{"formula": "cubic Sc₂MnCo", "sg": "Fm-3m", "xc": "r²SCAN", "density [g/cm³]": 4.84, "energy above competing phases [meV/atom]": 46, "cohesive energy [eV/atom]": 4.16, "states at Fermi level [per eV per atom]": 0.37}
{"formula": "CoMn2O4", "sg": "I41/amd", "measured": "CoMn2O4 (spinel): saturation moment per atom 0.014 μB (4 K)", "xc": "r²SCAN", "largest atomic moment [μB]": 3.28, "magnetisation [T]": 0.78, "size of the spin polarisation at Fermi level [%]": 100, "lead of parallel spins over the best other order [meV per magnetic atom]": -111}
{"formula": "orthorhombic MnCoAs", "sg": "Pnma", "xc": "r²SCAN", "volume [Å³/atom]": 14.0}
{"formula": "tetragonal Hf₅MnTe₂", "sg": "I4/mcm", "xc": "r²SCAN+rVV10", "volume [Å³/atom]": 20.4}
{"formula": "orthorhombic LiMn₂As₂", "sg": "Immm", "xc": "r²SCAN", "energy of formation [eV/atom]": -0.48}
{"formula": "monoclinic Cu(OH)Cl", "sg": "P2₁/c", "measured": "Cu(OH)Cl (hexagonal): density 3.78 g/cm³", "xc": "r²SCAN+rVV10", "density [g/cm³]": 3.85, "energy above competing phases [meV/atom]": -8, "cohesive energy [eV/atom]": 3.58}
{"formula": "MgFe3O5", "sg": "Cmcm", "xc": "r²SCAN+U", "density [g/cm³]": 5.04, "energy above competing phases [meV/atom]": 67}
{"formula": "monoclinic manganese ferrite", "sg": "C2/m", "measured": "MnFe2O4 (jacobsite, Fd-3m): density 4.95 g/cm³", "xc": "r²SCAN+U", "density [g/cm³]": 4.93}
{"formula": "orthorhombic VReCl₆", "sg": "Pmn2₁", "xc": "r²SCAN+U", "net moment [μB/atom]": 0.00}
{"formula": "Ca6ScPt3", "sg": "P63mc", "xc": "GGA-PBE", "energy of formation [eV/atom]": -0.73}
{"formula": "SnSe", "sg": "P3m1", "xc": "r²SCAN+rVV10", "net moment [μB/atom]": 0.00}
{"formula": "orthorhombic Ca₅SiAs₂", "sg": "Ama2", "xc": "r²SCAN", "net moment [μB/atom]": 0.00}
{"formula": "rhombohedral LiLuHgTe₃", "sg": "R3m", "xc": "HSE", "theoretical band gap [eV]": 1.18}
{"formula": "tetragonal MnV₂O₄", "sg": "I4₁/a", "case": "start: r²SCAN", "xc": "DFT (r²SCAN)", "band gap of the r2SCAN run from which G0W0 starts [eV]": 0.60}
{"formula": "KInTe2", "sg": "I4/mcm", "xc": "r²SCAN", "energy of formation [eV/atom]": -0.89}
{"formula": "cubic ScPd₆Bi", "sg": "Fm-3m", "xc": "r²SCAN", "shear modulus [GPa]": 56, "Young's modulus [GPa]": 148}